When Cd2Mg3ZnS6 in P1, No. 1 is calculated with r²SCAN, the mean nearest-neighbour (NN) distance of magnesium for a coordination number of 4 is 2.446 angstrom.
When Mg5ZnS2Se2Te2 in P1, No. 1 is calculated with r²SCAN, the mean nearest-neighbour (NN) distance of magnesium for a coordination number of 4 is 2.612 angstrom.
When MgZn2Te3 in Cmc21, No. 36 is calculated with PBEsol, the mean nearest-neighbour (NN) distance of magnesium for a coordination number of 4 is 2.787 angstrom.
We ran HSE06 on Hg3MgZn3Se7 in P1 and found that its mean nearest-neighbour (NN) distance of magnesium for a coordination number of 4 is 2.576 angstrom.
We ran r²SCAN on Ca4MgZnP2As2 in Cm, No. 8 and found that its mean nearest-neighbour (NN) distance of magnesium for a coordination number of 4 is 2.611 angstrom and its mean nearest-neighbour (NN) distance of zinc for a coordination number of 4 is 2.562 angstrom.
When Mg4CdZnO6 in Pm, No. 6 is calculated with HSE06, the mean nearest-neighbour (NN) distance of magnesium for a coordination number of 4 is 1.977 angstrom and the mean nearest-neighbour (NN) distance of cadmium for a coordination number of 4 is 2.159 angstrom.
We ran HSE06 on Ba3Mg2CdO6 in C2, No. 5 and found that its mean nearest-neighbour (NN) distance of magnesium for a coordination number of 4 is 1.965 angstrom and its mean nearest-neighbour (NN) distance of cadmium for a coordination number of 4 is 2.179 angstrom.
When MgZn4S4Te in P1 is calculated with r²SCAN, the mean nearest-neighbour (NN) distance of magnesium for a coordination number of 4 is 2.519 angstrom.
When SrMg3Ga in Cmcm, No. 63 is calculated with r²SCAN, the mean nearest-neighbour (NN) distance of magnesium for a coordination number of 4 is 2.925 angstrom.
We ran r²SCAN on CdMg2Te3 in Cc, No. 9 and found that its mean nearest-neighbour (NN) distance of magnesium for a coordination number of 4 is 2.798 angstrom.
We ran r²SCAN on Hg4Mg2SeTe5 in Cm, No. 8 and found that its mean nearest-neighbour (NN) distance of magnesium for a coordination number of 4 is 2.766 angstrom.
When MgCd2ZnTe4 in Pmm2 is calculated with HSE06, the mean nearest-neighbour (NN) distance of magnesium for a coordination number of 4 is 2.796 angstrom.
We ran PBEsol on Mg2Hg2RhNi in C2 and found that its mean nearest-neighbour (NN) distance of magnesium for a coordination number of 4 is 2.661 angstrom and its mean nearest-neighbour (NN) distance of mercury for a coordination number of 4 is 2.661 angstrom.